Calculations on orthorhombic Al2Mn3B3 [Cmcm] with DFT (r2SCAN) yield a ρ_calc of 5.25 g/cc, an E_hull (compound itself excluded from the hull) of 12 meV per atom, a cohesive energy of the solid of 4.79 eV/atom and a DOS at EF of 0.28 per eV per atom. Calculations on cubic Ir2Y2Ba3O12 [Pn-3m] with DFT (r2SCAN) yield a ρ_calc of 6.77 g/cc, an E_hull (compound itself excluded from the hull) of 24 meV per atom and a cohesive energy of the solid of 5.71 eV/atom. With DFT (r2SCAN), we obtain for Ca2Ga(CN2)2N [Cmc21] a ρ_calc of 3.02 g/cc, an E_hull (compound itself excluded from the hull) of 57 meV per atom and a cohesive energy of the solid of 5.51 eV/atom. With r2SCAN+U, we obtain for orthorhombic MnNi2GeO6 [Pna21] a ρ_calc of 5.64 g/cc and an E_hull (compound itself excluded from the hull) of 58 meV per atom.